Computed values

* monoclinic ZrTi₃Nb₃ (001) surface in P2₁/m, 14.6 Å film: DFT (r2SCAN) mean distance to the nearest neighbour 2.721 Å, distance between the film's outermost nuclei 13.98 Å, shortest distance between two atoms 2.644 Å
* tetragonal Sc₂IrO₆ (001) surface in P4₂/mnm, 14.0 Å film: DFT (r2SCAN) mean distance to the nearest neighbour 1.942 Å, distance between the film's outermost nuclei 12.22 Å, shortest distance between two atoms 1.884 Å
* TiPdCuIn in F-43m, (110) surface, 4.4 Å film: DFT (r2SCAN) mean distance to the nearest neighbour 2.614 Å, distance between the film's outermost nuclei 2.633 Å, shortest distance between two atoms 2.537 Å
* rhombohedral BaRhAg₂In₄ (11-20) surface in R-3m, 4.6 Å film: DFT (r2SCAN) mean distance to the nearest neighbour 2.846 Å, distance between the film's outermost nuclei 2.706 Å, shortest distance between two atoms 2.657 Å
* cubic VCr₂Mn (110) surface in F-43m, 4.0 Å film: DFT (r2SCAN) (remark: doubtful) mean distance to the nearest neighbour 2.548 Å, distance between the film's outermost nuclei 2.276 Å
* ScMoC₂, slab model of the (11-20) surface, about 8 Å thick (on the ordered crystal's own axes), with Y for the outermost Sc: DFT (PBEsol) mean distance to the nearest neighbour 2.017 Å, height between the outermost atoms 6.708 Å, distance from a replaced site to the nearest atom of the rest of the film 2.381 Å
* tetragonal Y₂Rh₂Au (100) surface in P4/mbm, 10.7 Å film: DFT (r2SCAN) mean distance to the nearest neighbour 2.748 Å, distance between the film's outermost nuclei 9.488 Å, shortest distance between two atoms 2.661 Å
* triclinic LaCoN₃ (100) surface in P-1, 4.0 Å film: hybrid DFT (HSE06) mean distance to the nearest neighbour 1.630 Å, distance between the film's outermost nuclei 2.657 Å, shortest distance between two atoms 1.181 Å